{"compound": "amorphous GeSe", "system": "reaction Ge-Ge + HCl → Ge-Cl + H-Ge of one molecule with one Ge-Ge bond, at one 2.5 Å bond picked as typical, with the attacked Ge bonded to 3 Se and 1 Ge, and the leaving Ge to 4 Ge at angles of 82°, 107° and 112° to the bond, at the transition state", "method": "r2SCAN+rVV10", "remark": "a learned potential made the glass; other bonds change too", "imaginary frequency ν‡ with the rest of the glass network frozen [1/cm]": 840, "r(Ge_attacked···Ge_leaving) [Å]": 2.83, "distance between the attacked Ge and the Cl of the molecule [Å]": 2.97, "d(Cl_molecule–H_transferred) [Å]": 1.84, "internuclear distance r from the migrating H to the leaving-group Ge [Å]": 1.96}
{"compound": "tetragonal O₂Ru", "space_group": "P4₂/mnm, #136", "system": "diffusion of interstitial C", "method": "RPBE on rescaled r2SCAN geometries", "remark": "not checked against measurements; run without spin, though r2SCAN would give the crystal moments; one hop wasn't confirmed by a DFT saddle, so a barrier may be higher", "classical migration barrier in the [001] direction (no zero-point correction) [eV]": 0.86, "diffusion barrier along [001] with r2SCAN zero-point correction [eV]": 0.83}
{"compound": "non-crystalline Ga-Zn oxide of metal composition Ga:Zn = 1:5", "system": "O atom (neighbours Ga at 1.87 Å (which has 4 O), Zn at 1.96 Å (4 O), Zn at 1.99 Å (4 O), Ga at 2.21 Å (5 O)), defect-free, melt-quenched sample 6, broadened by 1 eV, energy scale aligned to the experimental peak of ZnO", "method": "LAK with a full core hole on r2SCAN geometries", "remark": "not checked against measurements; a learned potential made the glass", "O K-edge absorption cross section at the 1st of 3 peaks [Mb]": 1.08, "peak absorption cross section at the oxygen K edge (2nd peak out of 3) [Mb]": 0.60, "maximum cross-section of the 3rd of 3 peaks in the O K-edge absorption spectrum [Mb]": 0.38}
{"compound": "4H-SiC", "space_group": "P63mc", "system": "Mo on Si's site, 4H polytype, charge 0, spin 1, on the quasi-cubic site of Si, about C3v symmetry, nucleus: Si with 4 C at 1.86 to 1.89 Å, 3.12 Å from the atom with the most spin, mean of 9 alike", "method": "HSE06", "remark": "the isotropic part lacks core polarization", "isotropic hyperfine interaction with the ²⁹Si nucleus [MHz]": -23.5, "axial spin-dipolar term b of the ²⁹Si A-tensor (A∥ = a_iso + 2b) [MHz]": -1.49}
{"compound": "amorphous HfO₂ with 6.7 OH/nm²", "system": "band of the Hf-Cl stretch of Cl bonded to Hf (mixed with the antisymmetric Hf-O stretch of OH bonded to two Hf; the higher in wavenumber of 2 such; one mode per cell) at the reacting site after the step O-HfCl3* + H2O → O-HfCl2(OH)* + HCl (earlier: HfCl4 binds at O-H and loses Cl as HCl), cell covering 1.2 square nanometres", "method": "r2SCAN+rVV10", "remark": "one small patch, and a learned potential made the glass; the product may have lower forms", "mean bond length ⟨r⟩ of the stretching bonds [Å]": 2.369, "Cartesian force constant of the bonded pair projected onto the bond axis [eV/Å²]": 12.3}
{"compound": "non-crystalline In–Ga–Zn oxide with [In]:[Ga]:[Zn] = 3:2:1", "system": "10 O atoms (those within 4 Å of the defect) at an O vacancy (charge +2; the missing O was bonded to 1 In and 2 Ga; nearest metals Ga at 1.7 Å, In at 2.4 Å, Ga at 2.9 Å, Ga at 3.0 Å and In at 3.4 Å)", "method": "r2SCAN", "remark": "not checked against measurements; a learned potential made the glass; includes a lasting rearrangement of the glass; without the cell's charged background, about 0.2 eV higher per unit of positive charge", "average initial-state O 1s BE shift vs. the same atoms in the defect-free cell [eV]": 0.12}
{"compound": "orthorhombic PtSi", "space_group": "Pnma, #62", "system": "free-standing wire, 1.35 nm across and running along [010],, modeled as a periodic Pt₁₇Si₁₇ cell of 34 atoms", "method": "r2SCAN", "remark": "this method missed its lab check on elements' work functions", "Φ [eV]": 4.87}
{"compound": "YCoSi2", "space_group": "Cmcm", "method": "RPBE", "remark": "not checked against measurements", "EPC constant λ": 0.487, "a-axis transport EPC constant": 0.478, "λ_tr along the b axis": 0.528, "c-axis transport electron–phonon coupling constant": 0.486, "logarithmically averaged phonon energy ħω_log [meV]": 18.3}